DFT results

* Fm-3m Al(111) on Fm-3m Ir(111): r2SCAN+rVV10 interface separation energy 5.46 J/m2, closest atomic contact across the interface 2.55 Å, V_CPD -1.52 eV
* cubic YbHg (110) on cubic TiRe (110): r2SCAN+rVV10 interface separation energy 2.75 J/m2, closest atomic contact across the interface 2.81 Å, V_CPD -1.54 eV
* cubic CdO (100) on tetragonal BaTiO3 (110): r2SCAN+rVV10 interface separation energy 1.13 J/m2, closest atomic contact across the interface 1.84 Å, dipole-induced potential shift at the interface -1.08 eV
* orthorhombic Ca2Sn (100) on orthorhombic CaSO4 (010): r2SCAN+rVV10 interface separation energy 0.667 J/m2, closest atomic contact across the interface 2.28 Å, dipole-induced potential shift at the interface -0.0886 eV
* I-4 Ni3P(100) on P4/nmm BiOCl(001): r2SCAN+rVV10 (remark: this method failed a lab check: work of separation) interface separation energy 0.667 J/m2
* Pnnm FeSe2(101) on R3m BaTiO3(11-20): r2SCAN+rVV10 interface separation energy 0.843 J/m2, closest atomic contact across the interface 1.94 Å, dipole-induced potential shift at the interface 1.07 eV
* Cr (110) on wolframite-structured ZnWO4 (010): r2SCAN+rVV10 (remark: this method failed a lab check: a work of adhesion's change between two substrates) work of interfacial separation per unit area 1.89 J/m2, adhesion work (no more than twice the surface energy of the metal) 1.89 J/m2, Young–Dupré contact angle 113 °
* orthorhombic Ni2Si (001) on orthorhombic TiGe2 (111): r2SCAN+rVV10 interface separation energy 2.75 J/m2, closest atomic contact across the interface 2.21 Å, V_CPD 0.130 eV
* tetragonal SeO2 (100) on monoclinic GdTaO4 (001): r2SCAN+rVV10 interface separation energy 0.689 J/m2, closest atomic contact across the interface 1.73 Å, dipole-induced potential shift at the interface 0.298 eV
* hexagonal MoSe2 (0001) on monoclinic Bi2O3 (010): r2SCAN+rVV10 interface separation energy 0.267 J/m2, closest atomic contact across the interface 3.15 Å, dipole-induced potential shift at the interface 0.198 eV
* cubic Na (110) on W (100) (Pm-3n), coincidence cell 3: r2SCAN+rVV10 interface separation energy 1.82 J/m2, closest atomic contact across the interface 3.13 Å, V_CPD -2.21 eV
* hexagonal InN (0001)A on trigonal HfS2 (0001): r2SCAN+rVV10 interface separation energy 1.22 J/m2, closest atomic contact across the interface 1.72 Å
* Pm-3m ScPt(110) on P21/m MoTe2(001): r2SCAN+rVV10 interface separation energy 1.18 J/m2, closest atomic contact across the interface 2.69 Å, V_CPD -1.06 eV
* cubic PbSe (100) on orthorhombic RuP2 (101): r2SCAN+rVV10 interface separation energy 1.09 J/m2, closest atomic contact across the interface 2.72 Å, dipole-induced potential shift at the interface -0.944 eV
* cubic ZnS (110) on monoclinic SnNb2O6 (100): r2SCAN+rVV10 interface separation energy 0.376 J/m2, closest atomic contact across the interface 1.98 Å, dipole-induced potential shift at the interface 1.47 eV
* cubic Ca3SnO (100) on rhombohedral AlF3 (01-12), coincidence cell 2: r2SCAN+rVV10 interface separation energy 1.18 J/m2, closest atomic contact across the interface 1.76 Å, dipole-induced potential shift at the interface -2.38 eV